Computed values

crystal & system & functional & remark & longitudinal in-plane stress along the cell's 5.45 Å side in an equally strained bulk crystal (tension taken as positive) [GPa] & tension-positive in-plane stress of the strain-matched bulk at right angles to the 5.45 Å cell edge [GPa] & magnitude of the in-plane shear stress along the 5.45 Å cell edge in the bulk crystal at the same strain [GPa] & in-plane surface stress τ in the direction of the 5.45 Å cell vector (positive in tension) [N/m] & transverse surface stress (90° to the 5.45 Å cell axis, tensile > 0) [N/m] & magnitude of the surface shear stress along the 5.45 Å cell edge [N/m] \\
\hline
isolated TiO$_2$(112) slab of 6 cation layers cleaved from bulk anatase (I41/amd) & biaxial strain ε = +2%, bare surfaces & r²SCAN+rVV10 & not checked against measurements & 5.39 & 4.11 & 0.00 & -2.03 & 0.68 & 0.00 \\